DFT results

We ran rev-vdW-DF2 on the reaction MoO(PhEt)* → Mo(PhEt)* + O* on Mo(111) (PhEt: ethylbenzene) and found that its Mo-O distance in the transition state (breaking bond) is 3.56 Å, its magnitude of the transition state's imaginary frequency (rigid slab) is 103 cm-1, its net Bader charge on the adsorbate in the transition state is -1.69 e and its zero-point correction to the forward barrier is -0.02 eV.
When the reaction Mo(OH)* + H* → Mo* + H2O* on Mo/Si-terminated tetragonal MoSi2(110) is calculated with rev-vdW-DF2 (remark: the saddle is only one stage's, and another may be higher; DFT didn't follow the whole path), the Mo-O distance in the transition state (breaking bond) is 2.09 Å, the O-H distance in the transition state (forming bond) is 1.38 Å, the magnitude of the transition state's imaginary frequency (rigid slab) is 1314 cm-1, the net Bader charge on the adsorbate in the transition state is -0.22 e and the zero-point correction to the forward barrier is -0.04 eV.
We ran rev-vdW-DF2 on the reaction Mo(OH)* + H* → Mo* + H2O* on Si-terminated Mo3Si(110) (remark: the saddle is only one stage's, and another may be higher; DFT didn't follow the whole path) and found that its Mo-O distance in the transition state (breaking bond) is 2.10 Å, its O-H distance in the transition state (forming bond) is 1.37 Å, its magnitude of the transition state's imaginary frequency (rigid slab) is 1179 cm-1, its net Bader charge on the adsorbate in the transition state is 0.04 e and its zero-point correction to the forward barrier is -0.04 eV.
We ran rev-vdW-DF2 on the transfer of one oxygen atom from adsorbed MoO2(NH2) to the Mo/N-terminated β-Mo2N(001) surface to leave adsorbed MoO(NH2) and found that its Mo-O distance in the transition state (breaking bond) is 3.22 Å, its magnitude of the transition state's imaginary frequency (rigid slab) is 51 cm-1, its net Bader charge on the adsorbate in the transition state is -1.45 e and its zero-point correction to the forward barrier is -0.04 eV.